[r2SCAN+rVV10] PtNi2Si3 [R3m], (11-20) surface plane, 7.4 Å film: density of states within about 0.2 eV of the Fermi level = 0.379 states/eV per atom
[hybrid DFT (HSE06)] TaRh [P4/nmm], (001) surface plane, 17.9 Å film: density of states within about 0.2 eV of the Fermi level = 0.680 states/eV per atom
[hybrid DFT (HSE06)] Ti3InS6 [R-3], neutral Ti interstitial, 40-atom cell, from the pure elements (remark: doubtful: it includes the strain energy of another functional's geometry): formation energy = -0.59 eV
[hybrid DFT (HSE06)] Fr3KBr2Cl2 [Cmmm]: formation energy = -1.93 eV per atom
[DFT-PBEsol] ordered Ga1.5Al0.5NAs [Cm], (010) surface plane, 7.1 Å film: ionization energy = 4.95 eV
[PET-OMAD-S (machine-learned potential)] TiTa2Ge3Si3 [C2]: formation energy = -0.49 eV per atom
[HSEsol] La2BiO2 [I4/mmm], Rh substituting for Bi, 1 in 5: density of states within about 0.4 eV of the Fermi level = 0.148 states/eV per atom
[HSE12] InNbO4 [P2/c]: calculated widest gap near the Fermi level = 5.304 eV, calculated gap between filled and empty levels = 5.304 eV
[BEEF-vdW] SrZnO2 [Pnma], (100) surface, 8.7 Å film (remark: doubtful: the cells may differ in a second way, such as a distortion that only some of them made, so their differences needn't come from the stated change): electron affinity = 4.06 eV
[BEEF-vdW] EuOF [R-3m], (0001) surface, 12.8 Å film: density of states within about 0.2 eV of the Fermi level = 1.519 states/eV per atom, spin polarisation near the Fermi level = 100 %, largest spin moment on one atom = 6.088 μB
[PET-MAD-S 1.6 (machine-learned potential)] SrLaCu2As2 [P-3m1], (11-20) surface plane, 4.2 Å film: surface energy = 1.03 J/m²
[DFT (r2SCAN)] W2P3 [C2/m]: density of states within about 0.4 eV of the Fermi level = 0.327 states/eV per atom